DFT results

TiGeSi (C2/c) was studied in DFT (PBEsol), where its V/N equals 15 Å³ per atom.